Simulation summary

1. BaCoZnAl (R3m), +4.5% biaxial strain in the (11-20) plane: DFT-r2SCAN strain perpendicular to the (11-20) plane -2.667 %
2. rhombohedral CdGaSbTe (R3m, No. 160): DFT-r2SCAN V/N 32 Å^3/atom
3. monoclinic In5GaN3As3 (Cm, No. 8): DFT-PBEsol mean density of states in a window of roughly ±0.4 eV centred on E_F 0.148 states/eV per atom
4. rhombohedral Na3LuCl6 (R3, No. 146): PET-OMat-S (machine-learned potential) formation energy per atom -2.2 eV per atom
5. tetragonal LiCuSO4 (I-4, No. 82): PBEsol+D3(BJ) calculated smallest direct gap 2.046 eV
6. SiH8 (I-4m2), at 0.5 GPa: GLLB-SC (remark: doubtful) CBM effective mass 1.15 m0
7. hexagonal NaNbO2 (P-6m2, No. 187): LAK hole eff. mass (directional harmonic avg.) 0.784 m0
8. cubic PuCd3 (Pm-3m, No. 221): DFT (LDA) (remark: not the ground state) formation energy per atom 0.1 eV per atom